Computed values

With HISS, we obtain for the (001) face of orthorhombic InPt₄ (space group Imma) (slab thickness = 20.8 Å) (remark: doubtful: it includes the strain energy of another functional's geometry) an E_surf of 1.66 J m-2.
With PBEsol, we obtain for the (100) face of tetragonal PoGa₂Se₄ (space group I4/m) (slab thickness = 7.5 Å) an E_surf of 0.27 J m-2.